Calculated properties

Q: What does r²SCAN give for RhRuSrGe2 (space group I-4m2, no. 119)?
A: The quadrupole coupling size (Ge) is 38.4 MHz and the highest NQR line (Ge) is 6.27 MHz.